Calculated properties

crystal; system; theory; remark; ⁷⁵As isotropic hyperfine coupling constant a_iso [MHz]; ⁷⁵As dipolar hyperfine coupling A_dip (A∥ = A_iso + 2A_dip) [MHz]
zinc-blende gallium(III) arsenide; V_Ga–Te_As, charge 0, spin 1, about C3v symmetry, nucleus: As with 3 Ga at 2.44 to 2.46 Å, with the most spin, mean of 3 alike; r²SCAN on HSE06 geometries; "the ground state is unsure; probably depends on the cell's size; the isotropic part lacks core polarization; in a test radical the isotropic part was over 25% off the all-electron value"; 163; 50.8